| crystal | case | theory | remark | ECN of cation layer 1 from the higher-vacuum-level face | ECN of cation layer 2 from the higher-vacuum-level face | ECN of cation layer 3 from the higher-vacuum-level face | ECN of cation layer 4 from the higher-vacuum-level face | ECN of cation layer 5 from the higher-vacuum-level face | ECN of cation layer 6 from the higher-vacuum-level face |
|---|---|---|---|---|---|---|---|---|---|
| freestanding Hf0.5Zr0.5O2 membrane with (100) faces and 6 cation layers, derived from the antipolar orthorhombic Pbca polymorph | indexed on a 10.0 × 5.2 × 5.1 Å cell, Hf and Zr in alternate planes, with 1 × (3 O replaced by 2 N) on each face per 27 Å² cell | r2SCAN+rVV10 | not checked against measurements | 4.8 | 5.8 | 6.8 | 6.8 | 6.5 | 4.8 |